Computed values

| crystal | space group | system | method | compression modulus [GPa] |
|---|---|---|---|---|
| cubic TaRu3 | Pm-3m | - | HISS | 329 |
| orthorhombic TaNbFe | Fmmm | - | DFT (PBEsol) | 225 |
| monoclinic Al3Te2Se2 | C2/m | - | PET-OMat-S (machine-learned potential) | 43 |
| tetragonal tantalum tetrafluoride | I4/mmm | - | rVV10 | 54 |
| rhombohedral Mn5Al2 | R-3m | - | SevenNet-0 (machine-learned potential) | 122 |
| cubic Ag3Cd | Pm-3m | lattice parameters set to Ag3In values | PET-OMAD-S (machine-learned potential) | 87 |
| rhombohedral ordered AlP0.5As0.5 | R3m | - | GFN1-xTB (tight binding) | 69 |
| cubic Au2Al3Zn | Pn-3m | - | r2SCAN meta-GGA | 112 |
| orthorhombic V3SnC | Cmcm | - | PET-OMAD-S (machine-learned potential) | 154 |
| hexagonal MoCo7 | P-6m2 | - | DFT (PBEsol) | 260 |
| orthorhombic Sr2CoO3H | Immm | - | SevenNet-l3i5 (machine-learned potential) | 93 |
| tetragonal Sn2ZrO4 | P42/mbc | - | MACE-MPA-0 (machine-learned potential) | 52 |
| SrPb2Te3 | P-3m1 | - | rVV10+SOC | 37 |
| monoclinic C20H28I2O4 | P21/c | - | rVV10 | 11 |
| hexagonal Ba2PtNiSb2 | P-6m2 | - | MACE-MPA-0 (machine-learned potential) | 50 |
| trigonal Hf2TiS6 | P-31m | - | optPBE-vdW | 35 |
| monoclinic Mg3Zn4Te7 | Cm | - | DFT (PBEsol) | 43 |
| orthorhombic Ag2GaBSe4 | Aem2 | - | SevenNet-0 (machine-learned potential) | 54 |
| Cu7Ag | Fm-3m | on the lattice of Pd7Ag | PET-OMAD-S (machine-learned potential) | 48 |
| trigonal MoCr3Al2C2 | P3m1 | - | SevenNet-l3i5 (machine-learned potential) | 165 |
| tetragonal ordered Mg3Ga0.5Al0.5 | P4/mmm | - | r2SCAN meta-GGA | 49 |
| rhombohedral cobalt metagermanate | R32 | - | rigid-ion Morse (force field) | 187 |
| Ta4Ru | I4/m | - | HSE06 hybrid DFT | 235 |
| monoclinic TaW6 | C2/m | - | MACE-MPA-0 (machine-learned potential) | 354 |
| tetragonal Y5CoPd4 | P4/mmm | - | PET-OMat-S (machine-learned potential) | 88 |
| Y2Co2CSn2 | C2/m | - | PET-OMat-S (machine-learned potential) | 90 |
| orthorhombic Ba3Ga2Ge2 | Immm | lattice parameters set to Ba3Al2Ge2 values | r2SCAN meta-GGA | 32 |
| Gd2Ag2In | P4/mbm | on the lattice of Gd2Ni2In | r2SCAN meta-GGA | 153 |
| tetragonal ordered Si0.125Ge0.875 | P-4m2 | - | r2SCAN meta-GGA | 76 |
| SrAlB2O6 | R-3 | - | MACE-MPA-0 (machine-learned potential) | 97 |
| monoclinic RuCo6 | C2/m | - | MACE-MPA-0 (machine-learned potential) | 199 |
| hexagonal V4NiGaC2 | P-6m2 | - | SevenNet-0 (machine-learned potential) | 176 |